First-principles data

compound, space group, case, method, average Fermi velocity [10⁵ m/s]
Ir3Li, P4/mmm, on the lattice of Ir3Zn, LDA, 4.671